* Ag2Zn3Ga2 (001) [C2/m], t_film = 19.6 Å: AM05 density of states within about 0.2 eV of the Fermi level 0.304 states/eV per atom
* SrIrIn2 [Cmcm]: r2SCAN+SOC density of states within about 0.2 eV of the Fermi level 0.495 states/eV per atom
* HfFe4Ge2 [P42/mnm], (100) surface, 6.9 Å film: r²SCAN density of states within about 0.2 eV of the Fermi level 0.460 states/eV per atom, spin polarisation near the Fermi level -38.01 %, largest spin moment on one atom 2.971 μB
* Mg2Zn3Al2 [C2/m]: PBEsol+D3(BJ) density of states within about 0.2 eV of the Fermi level 0.308 states/eV per atom
* La5NS4 [I4/mmm]: r²SCAN density of states within about 0.2 eV of the Fermi level 0.445 states/eV per atom
* BaGaAl [P-6m2], (11-20) surface, 13.3 Å film: vdW-DF-C09 density of states within about 0.2 eV of the Fermi level 0.731 states/eV per atom
* IrPdGe2 (100) [Pmn2_1], t_film = 5.4 Å: OFR2 density of states within about 0.2 eV of the Fermi level 0.412 states/eV per atom
* Hf2CSn (11-20) [R3m], t_film = 4.9 Å: HSE density of states within about 0.2 eV of the Fermi level 0.453 states/eV per atom